First-principles data

Task: estimate the DFT-r2SCAN result for a Ga atom (with a share of the trapped electrons; neighbours O at 1.83, 1.88 and 1.97 Å; nearest metal Ga at 2.42 Å; 1.53 Å from the defect) at an O vacancy (charge 0; the missing O was bonded to 2 Ga and 1 Zn; nearest metals Ga at 1.3 Å, Ga at 1.5 Å, Zn at 2.6 Å, Zn at 3.1 Å and Zn at 3.1 Å) in gallium zinc oxide (amorphous, 1 Ga per 5 Zn) (remark: a learned potential made the glass).
Answer: change in s-orbital occupation in the atomic sphere relative to the same atom in the defect-free structure 0.08